First-principles data

Compound & Space group & Method & L* value & Redness (a*) & CIELAB yellow-blue coordinate b* & C* (CIELAB color) \\
\hline
cubic AgCu$_{3}$Co$_{4}$O$_{12}$ (silver copper cobalt oxide) & Im$\bar{3}$, No. 204 & r²SCAN+U & 67 & -5 & -4 & 6 \\
orthorhombic intermetallic WFe$_{3}$ & Immm, No. 71 & r²SCAN & 80 & 1 & 2 & 2 \\
NiRu4Ir & Amm2 & r²SCAN & 87 & 0.00 & -1 & 1 \\
hexagonal intermetallic HoAuSn & P6$_{3}$mc, No. 186 & r²SCAN & 80 & -1 & 0.00 & 1 \\
DyCo₆Ge₆ & P6/mmm & r²SCAN & 74 & -1 & 0.00 & 1 \\
tetragonal intermetallic ScGa & I4$_{1}$/amd, No. 141 & r²SCAN & 74 & 11 & 7 & 13 \\
tetragonal intermetallic BaAg$_{2}$GaSn & P4/nmm, No. 129 & r²SCAN & 82 & 2 & 6 & 7 \\
tetragonal Y$_{5}$AlTe$_{4}$ (yttrium aluminum telluride) & I4/m, No. 87 & r²SCAN+rVV10 & 65 & -2 & 6 & 6 \\
rhombohedral intermetallic SrRhInSn & R3m, No. 160 & r²SCAN & 76 & -6 & 12 & 13 \\
rhombohedral Sc$_{2}$BiSe (scandium bismuth selenide) & R$\bar{3}$m, No. 166 & r²SCAN & 69 & -1 & -3 & 3 \\
tetragonal intermetallic LaSc$_{2}$Ag & P4mm, No. 99 & r²SCAN & 82 & 0.00 & 6 & 6 \\
trigonal C1 S1 Sc1 Zr1 & P$\bar{3}$m1, No. 164 & r²SCAN & 65 & 2 & -2 & 3 \\
tetragonal intermetallic Ba$_{2}$NiRh$_{3}$Sn$_{4}$ & P$\bar{4}$m2, No. 115 & r²SCAN & 79 & 0.00 & 10 & 10 \\
YMg5Pd6 & P2/m & r²SCAN & 83 & -1 & 12 & 12 \\
cubic intermetallic NiPtCuAl & F$\bar{4}$3m, No. 216 & r²SCAN & 79 & -3 & 2 & 4 \\
tetragonal intermetallic LiHf$_{2}$Al$_{9}$ & P4/mmm, No. 123 & r²SCAN & 83 & -1 & 0.00 & 1 \\
orthorhombic Ag1 Ca1 Cu2 In3 Y2 & Amm2, No. 38 & r²SCAN & 79 & 1 & 5 & 5 \\
hexagonal C3 N1 Ti8 & P6$_{3}$mc, No. 186 & r²SCAN & 74 & 2 & 7 & 8 \\
hexagonal Hf$_{3}$Cu$_{4}$Ge$_{2}$ (hafnium copper germanide) & P$\bar{6}$2m, No. 189 & r²SCAN & 76 & 0.00 & -1 & 1 \\
LaScCu₂ & P4/mmm & r²SCAN & 76 & 1 & 0.00 & 1 \\
orthorhombic intermetallic LaCu$_{6}$Al$_{6}$ & Immm, No. 71 & r²SCAN & 81 & 0.00 & -2 & 2 \\
rhombohedral germanium arsenide & R$\bar{3}$m, No. 166 & r²SCAN+rVV10 & 69 & 2 & -5 & 5 \\
Sc4PtGe3 & Pmm2 & r²SCAN & 74 & 4 & 5 & 6 \\
Mg5Cu4Ag & P4/mmm & r²SCAN & 92 & -4 & 0.00 & 4 \\
hexagonal intermetallic CaMgIr & P$\bar{6}$2m, No. 189 & r²SCAN & 78 & 4 & 1 & 4 \\
ZrMoSi & Pmmn & r²SCAN & 79 & -2 & 1 & 2 \\
orthorhombic intermetallic PdPt$_{3}$Zn$_{7}$ & Cmcm, No. 63 & r²SCAN & 81 & -1 & 9 & 9 \\
tetragonal praseodymium arsenide & P4/mmm, No. 123 & r²SCAN+rVV10 & 75 & -3 & 2 & 4 \\
monoclinic intermetallic Pd$_{5}$Sn & C2/m, No. 12 & r²SCAN & 83 & 0.00 & 4 & 5 \\
SrAuGa2Al & Imm2 & r²SCAN & 82 & -3 & 5 & 6 \\
orthorhombic intermetallic Zr$_{2}$Zn$_{3}$In & Fmmm, No. 69 & r²SCAN & 74 & 0.00 & 7 & 7 \\
cubic intermetallic Rh$_{7}$Pd & Fm$\bar{3}$m, No. 225 & r²SCAN & 92 & 0.00 & 3 & 3 \\